We ran PBE0 on monoclinic CsRbGe2Cl6 (space group Pm) and found that its calculated smallest direct gap is 5.430 eV.
When InSi2PO8 (space group I-4m2) is calculated with LAK, the calculated smallest direct gap is 0.677 eV.